Computed values

At the rSCAN level, HfTi2VSe8 in P2 shows an electronic density of states near the Fermi level (within about 0.4 eV) of 0.355 states/eV per atom, a degree of spin polarisation around EF of 69.92 % and a largest on-site spin moment of 1.497 μ_B.